Computed values

crystal, symmetry, method, calculated band gap [eV]
triclinic C32H34N2O2S2, "P-1, triclinic", HSE, 1.11
monoclinic MnVO4·H2O, "C2/c, monoclinic", HSE, 3.10